orthorhombic LaMn2N3Ni (space group No. 63)
functional: r2SCAN meta-GGA
magnetic moment: 0.00 μB per atom